Task: estimate the HSE result for a (11-20)-oriented surface of BiIn3Au3Sb2 (P3m1) (film 4.6 angstroms in thickness) (remark: doubtful).
Answer: mean density of states in a window of roughly ±0.2 eV centred on E_F 0.428 states/eV per atom

Q: What does GGA-PBEsol give for a (110)-oriented surface of Nb2HfCN2 (I4mm) (film 11.1 angstroms in thickness)?
A: The mean density of states in a window of roughly ±0.2 eV centred on E_F is 0.277 states/eV per atom.

Task: estimate the HISS result for a (001)-oriented surface of NiWSi (Pnma) (film 3.5 angstroms in thickness).
Answer: mean density of states in a window of roughly ±0.2 eV centred on E_F 0.591 states/eV per atom

Q: What does r2SCAN+SOC give for a (100)-oriented surface of Sc4AsTe3 (I4/mmm) (film 5.7 angstroms in thickness)?
A: The mean density of states in a window of roughly ±0.2 eV centred on E_F is 0.696 states/eV per atom.